DFT results

Formula; Case; Method; Remark; Result
B1-SrO/B1-BaO (111) superlattice; alternating 3 and 1 cation layers, zero-stress cell, space group R-3m, pseudocubic axes a ≤ b ≤ c, single domain, 0 K, constant strain; GGA-PBEsol; not checked against measurements; "out-of-plane εr between E = ±1 MV/cm 25.8; change in cross-plane polarization from 0 to 1 MV/cm 2.20 μC/cm²; Wst (1 MV/cm, E ⊥ layers) 1.11 J/cm³"
Ruddlesden–Popper (RP) compound Ba5Zr4O13; stress-free, space group C2/c, the ideal Ruddlesden-Popper cell's axes a ≤ b, single domain at 0 K and fixed strain; LDA; "not checked against measurements; its symmetry isn't settled"; "secant permittivity along b between ±1 MV/cm 47.9; field-induced polarization along b at 1 MV/cm 4.15 μC/cm²; stored energy density U under an electric field of 1 MV/cm along b 2.10 J/cm³"
perovskite BaZrO3 with 1 Y for Zr and 1 Nb for Zr in 8 formula units; lowest arrangement found, stress-free, space group P4/m, pseudocubic axes a ≤ b ≤ c, single domain at 0 K and fixed strain; r2SCAN+rVV10 with PBEsol's Born charges and ε∞; not checked against measurements; "secant permittivity along b between ±1 MV/cm 79.6; field-induced polarization along b at 1 MV/cm 6.96 μC/cm²; stored energy density U under an electric field of 1 MV/cm along b 2.98 J/cm³"
perovskite polymorph of PbTiO3; single-domain (110) thin film, 0% in-plane biaxial strain, P1 structure, pseudocubic notation with a ≤ b, 0 K, strain held fixed; r2SCAN+rVV10 with PBEsol's Born charges and ε∞; "this method missed its lab check; the cell is polar, so this may be a frozen ferroelectric's response"; "large-signal εr (E ⊥ film plane, ±1 MV/cm) 82.5; out-of-plane induced polarization at 1 MV/cm (stiffer sense) 6.44 μC/cm²; capacitive energy density at 1 MV/cm (E ⊥ film plane, stiffer bias direction) 3.13 J/cm³"
perovskite BaTiO3 with 3 La for Ba and 3 Al for Ti in 8 formula units; one quasi-random cell, stress-free, space group Cm, pseudocubic axes a ≤ b ≤ c, single domain at 0 K and fixed strain; LDA; "the same calculation in r2SCAN+rVV10 missed its lab check; the cell is polar, so this may be a frozen ferroelectric's response"; "dielectric constant along c between fields of ±1 MV/cm 105; P(1 MV/cm) − P(0) along c in the stiffer sense 9.04 μC/cm²; energy storage density at 1 MV/cm in the stiffer direction along the c axis 4.03 J/cm³; induced polarization at 1 MV/cm in the softer direction along the c axis 9.34 μC/cm²; capacitive energy density at a c-axis field of 1 MV/cm (dielectrically softer polarity) 4.16 J/cm³"
perovskite SrHfO3 with 1 La for Sr and 1 K for Sr in 8 formula units; lowest arrangement found, stress-free, space group Pm, pseudocubic axes a ≤ b ≤ c, single domain at 0 K and fixed strain; GGA-PBEsol; not checked against measurements; "secant permittivity along b between ±1 MV/cm 31.1; field-induced polarization along b at 1 MV/cm 2.67 μC/cm²; stored energy density U under an electric field of 1 MV/cm along b 1.33 J/cm³"
Ruddlesden-Popper-type Sr5Ti4O13 with tin substituting for 1 of the titanium atoms in 2 formula units; stress-free, space group C2, the ideal Ruddlesden-Popper cell's axes a ≤ b, single domain at 0 K and fixed strain; r2SCAN+rVV10 with PBEsol's Born charges and ε∞; "this method missed its lab check; functionals disagree on whether it's polar"; "secant permittivity along b between ±1 MV/cm 125; field-induced polarization along b at 1 MV/cm 10.98 μC/cm²; stored energy density U under an electric field of 1 MV/cm along b 4.31 J/cm³"
TiO2:V (anatase, 4 V in place of Ti plus 1 vacant Ti site per 12 f.u.); lowest-energy configuration found, relaxed to zero stress, space group P1, parent anatase axes with a ≤ b, single domain at 0 K and constant strain; r2SCAN+rVV10 with PBEsol's Born charges and ε∞; "this method missed its lab check; the cell is polar, so this may be a frozen ferroelectric's response"; "effective dielectric constant along the a axis over a ±1 MV/cm field range 63.3; change in a-axis polarization from 0 to 1 MV/cm for the field polarity with the smaller response 5.33 μC/cm²; energy-storage density W at E = 1 MV/cm (E ∥ a, stiffer sense) 2.54 J/cm³; a-axis polarisation induced by a field of 1 MV/cm in the more polarisable sense 5.70 μC/cm²; dielectric energy density under 1 MV/cm applied in the more polarizable sense along a 2.73 J/cm³"
Ruddlesden-Popper phase Sr5Ti4O13 with 2 La-for-Sr and 2 Sc-for-Ti substitutions per 2 formula units; most stable configuration found, fully relaxed (zero stress), space group P-1, RP cell axes ordered a ≤ b, single domain, clamped, 0 K; GGA-PBEsol; the same calculation in r2SCAN+rVV10 missed its lab check; "effective dielectric constant along the a axis over a ±1 MV/cm field range 109; induced dipole moment per unit volume along a at 1 MV/cm 9.54 μC/cm²; ESD at 1 MV/cm along a 4.03 J/cm³"
Ruddlesden–Popper (RP) compound Sr5Zr4O13; clamped (fixed-strain) response of stress-free Cmc2_1, a ≤ b on the ideal Ruddlesden-Popper axes, one domain, 0 K; r2SCAN+rVV10 with PBEsol's Born charges and ε∞; not checked against measurements; "secant permittivity along b between ±1 MV/cm 32.0; induced polarization along b at 1 MV/cm (stiffer sense) 2.72 μC/cm²; dielectric energy density at 1 MV/cm applied in the less easily polarised sense of the b axis 1.35 J/cm³; b-axis polarization induced by a 1 MV/cm field of the softer polarity 2.76 μC/cm²; stored energy density at 1 MV/cm along the b axis for the softer field polarity 1.38 J/cm³"
rock-salt MgO:Nb,Li with 2 Nb_Mg and 6 Li_Mg in 16 formula units; lowest arrangement found, stress-free, space group Fmmm, pseudocubic axes a ≤ b ≤ c, single domain at 0 K and fixed strain; LDA; "not checked against measurements; r2SCAN+rVV10 misses the rise in permittivity seen in real (Be,Mg)O films"; "dielectric constant along c between fields of ±1 MV/cm 15.0; field-induced polarization at 1 MV/cm along the c axis 1.24 μC/cm²; energy-storage density W at E = 1 MV/cm (E ∥ c) 0.62 J/cm³"
rutile-phase TiO2 containing 1 In and 1 V in place of Ti atoms per 16 formula units; clamped single-domain crystal at 0 K, lowest-energy atomic arrangement found, optimized at zero stress, space group Cm, referred to ideal rutile axes a ≤ b; LDA; "the same calculation in r2SCAN+rVV10 missed its lab check; the cell is polar, so this may be a frozen ferroelectric's response; undoped rutile TiO2 comes out much too soft"; "dielectric constant along c between fields of ±1 MV/cm 182; P(1 MV/cm) − P(0) along c in the stiffer sense 13.82 μC/cm²; energy storage density at 1 MV/cm in the stiffer direction along the c axis 6.26 J/cm³; induced polarization at 1 MV/cm in the softer direction along the c axis 18.17 μC/cm²; capacitive energy density at a c-axis field of 1 MV/cm (dielectrically softer polarity) 8.74 J/cm³"
perovskite BaTiO3 with 2 Gd for Ba and 1 Ba vacancy in 8 formula units; lowest arrangement found, stress-free, space group P4mm, pseudocubic axes a ≤ b ≤ c, single domain at 0 K and fixed strain; GGA-PBEsol; "the same calculation in r2SCAN+rVV10 missed its lab check; functionals give different forms of the perovskite cell; the cell is polar, so this may be a frozen ferroelectric's response"; "secant permittivity along b between ±1 MV/cm 57.8; field-induced polarization along b at 1 MV/cm 5.03 μC/cm²; stored energy density U under an electric field of 1 MV/cm along b 2.50 J/cm³"
rutile-type TiO2 with 1 Dy on the Ti sublattice and 1 F on the O sublattice per 16-formula-unit cell; clamped single-domain crystal at 0 K, lowest-energy atomic arrangement found, optimized at zero stress, space group Cm, referred to ideal rutile axes a ≤ b; r2SCAN+rVV10 with PBEsol's Born charges and ε∞; "this method missed its lab check; the rutile cell can't hold a distortion that may lower it; the cell is polar, so this may be a frozen ferroelectric's response; undoped rutile TiO2 comes out much too soft"; "dielectric constant along c between fields of ±1 MV/cm 212; field-induced polarization at 1 MV/cm along the c axis 18.70 μC/cm²; energy-storage density W at E = 1 MV/cm (E ∥ c) 8.89 J/cm³"
B1-MgO/B1-ZnO (111) superlattice; alternating 2 and 2 cation layers, zero-stress cell, space group R-3m, pseudocubic axes a ≤ b ≤ c, single domain, 0 K, constant strain; r2SCAN+rVV10 with PBEsol's Born charges and ε∞; "not checked against measurements; r2SCAN+rVV10 misses the rise in permittivity seen in real (Be,Mg)O films"; "out-of-plane εr between E = ±1 MV/cm 13.3; change in cross-plane polarization from 0 to 1 MV/cm 1.09 μC/cm²; Wst (1 MV/cm, E ⊥ layers) 0.54 J/cm³"
(In, F) co-substituted perovskite CaTiO3 (1 In on Ti sites and 1 F on O sites per 8 formula units); 0 K clamped monodomain response, lowest-energy atomic arrangement found, zero-stress geometry in P1, axes apc ≤ bpc ≤ cpc; r2SCAN+rVV10 with PBEsol's Born charges and ε∞; "this method missed its lab check; functionals disagree on how polar it is; seems to include a switch that may be irreversible; the cell is polar, so this may be a frozen ferroelectric's response; r2SCAN+rVV10 overestimates undoped CaTiO3's permittivity"; "secant permittivity along b between ±1 MV/cm 163; induced polarization along b at 1 MV/cm (stiffer sense) 8.20 μC/cm²; dielectric energy density at 1 MV/cm applied in the less easily polarised sense of the b axis 3.53 J/cm³; b-axis polarization induced by a 1 MV/cm field of the softer polarity 20.47 μC/cm²; stored energy density at 1 MV/cm along the b axis for the softer field polarity 6.13 J/cm³"
perovskite BaTiO3; (001) film clamped to the lattice of LaNiO3, space group P4mm, pseudocubic axes a ≤ b, single domain at 0 K and fixed strain; LDA; "the same calculation in r2SCAN+rVV10 missed its lab check; the cell is polar, so this may be a frozen ferroelectric's response"; "large-signal εr (E ⊥ film plane, ±1 MV/cm) 17.2; change in out-of-plane polarization from 0 to 1 MV/cm 1.43 μC/cm²; dielectric energy storage density under a field of 1 MV/cm perpendicular to the film 0.72 J/cm³"
rock-salt MgO with 1 Ge on Mg sites and 1 Mg vacancy in a 16-formula-unit supercell; lowest-energy arrangement found, stress-free relaxation, SG I4/mmm, pseudocubic axes chosen so a ≤ b ≤ c, single domain at 0 K with strain fixed; GGA-PBEsol; "not checked against measurements; r2SCAN+rVV10 misses the rise in permittivity seen in real (Be,Mg)O films"; "secant permittivity along b between ±1 MV/cm 11.6; field-induced polarization along b at 1 MV/cm 0.94 μC/cm²; stored energy density U under an electric field of 1 MV/cm along b 0.47 J/cm³"
rock-salt MgO with 1 Li for Mg and 1 F for O in 16 formula units; lowest arrangement found, stress-free, space group I4mm, pseudocubic axes a ≤ b ≤ c, single domain at 0 K and fixed strain; r2SCAN+rVV10 with PBEsol's Born charges and ε∞; "not checked against measurements; r2SCAN+rVV10 misses the rise in permittivity seen in real (Be,Mg)O films"; "dielectric constant along c between fields of ±1 MV/cm 9.74; field-induced polarization at 1 MV/cm along the c axis 0.77 μC/cm²; energy-storage density W at E = 1 MV/cm (E ∥ c) 0.39 J/cm³"
(La, Ga) co-substituted perovskite BaTiO3 (1 La on Ba sites and 1 Ga on Ti sites per 8 formula units); single SQS cell clamped at its stress-free shape and volume, R3m space group, pseudocubic setting with a ≤ b ≤ c, one domain, T = 0 K; r2SCAN+rVV10 with PBEsol's Born charges and ε∞; "this method missed its lab check; seems to include a switch that may be irreversible; the cell is polar, so this may be a frozen ferroelectric's response"; "dielectric constant along c between fields of ±1 MV/cm 226; P(1 MV/cm) − P(0) along c in the stiffer sense 5.18 μC/cm²; energy storage density at 1 MV/cm in the stiffer direction along the c axis 2.43 J/cm³; induced polarization at 1 MV/cm in the softer direction along the c axis 34.68 μC/cm²; capacitive energy density at a c-axis field of 1 MV/cm (dielectrically softer polarity) 6.38 J/cm³"
anatase-type TiO2–SiO2 superlattice with (001) stacking; period of 5 and 1 cation planes, stress-free, I-4m2, ideal anatase frame with a ≤ b, single domain, 0 K, clamped cell; r2SCAN+rVV10 with PBEsol's Born charges and ε∞; "this method missed its lab check; functionals give different space groups"; "out-of-plane εr between E = ±1 MV/cm 18.7; change in cross-plane polarization from 0 to 1 MV/cm 1.57 μC/cm²; Wst (1 MV/cm, E ⊥ layers) 0.78 J/cm³"
(Mg + Sb)-doped rutile TiO2 (16-f.u. cell, Ti sites substituted with 1 Mg and 2 Sb); clamped single-domain crystal at 0 K, lowest-energy atomic arrangement found, optimized at zero stress, space group Cm, referred to ideal rutile axes a ≤ b; r2SCAN+rVV10 with PBEsol's Born charges and ε∞; "this method missed its lab check; the rutile cell can't hold a distortion that may lower it; functionals disagree on whether it's polar; the cell is polar, so this may be a frozen ferroelectric's response; its symmetry isn't settled; undoped rutile TiO2 comes out much too soft"; "dielectric constant along c between fields of ±1 MV/cm 228; P(1 MV/cm) − P(0) along c in the stiffer sense 18.57 μC/cm²; energy storage density at 1 MV/cm in the stiffer direction along the c axis 6.72 J/cm³; induced polarization at 1 MV/cm in the softer direction along the c axis 21.57 μC/cm²; capacitive energy density at a c-axis field of 1 MV/cm (dielectrically softer polarity) 7.73 J/cm³"
rock-salt MgO with 2 Sc for Mg and 1 Mg vacancy in 16 formula units; lowest arrangement found, stress-free, space group Fmm2, pseudocubic axes a ≤ b ≤ c, single domain at 0 K and fixed strain; GGA-PBEsol; "not checked against measurements; r2SCAN+rVV10 misses the rise in permittivity seen in real (Be,Mg)O films"; "dielectric constant along c between fields of ±1 MV/cm 12.4; field-induced polarization at 1 MV/cm along the c axis 1.01 μC/cm²; energy-storage density W at E = 1 MV/cm (E ∥ c) 0.51 J/cm³"